Computed values

Calculations on orthorhombic CoNi (space group #51) with DFT-r2SCAN yield a compression modulus of 224 GPa.
Calculations on Fe5Co4B2 (space group I41/amd) with DFT-r2SCAN yield a compression modulus of 210 GPa.
Calculations on YHfZr7Al3 (space group Cmmm) with DFT-r2SCAN yield a compression modulus of 93 GPa.
Calculations on cubic Ta2WZn (space group #225) with DFT-r2SCAN yield a compression modulus of 211 GPa.
With DFT-r2SCAN, we obtain for orthorhombic Hf3CP (space group #63) a compression modulus of 180 GPa.
Calculations on rhombohedral Ti3VC4 (space group #166) with DFT-r2SCAN yield a compression modulus of 278 GPa.
With DFT-PBEsol, we obtain for tetragonal LaPtBeO (space group #129) a compression modulus of 99 GPa.
With DFT-r2SCAN, we obtain for Lu2Nb4Ga3C3 (space group Cmcm) a compression modulus of 148 GPa.
With DFT-r2SCAN, we obtain for orthorhombic TaMoC (space group #62) a compression modulus of 288 GPa.
Calculations on Fe5Co4Al (space group P4/mmm) with DFT-r2SCAN yield a compression modulus of 178 GPa.
With DFT-r2SCAN, we obtain for YCu4Ga (space group Cmmm) a compression modulus of 121 GPa.
Calculations on zincblende zinc sulfide (space group #216) with DFT-r2SCAN yield a compression modulus of 79 GPa. Measurements on it find a bulk modulus of 78 GPa (cubic, polycrystal, 293 K).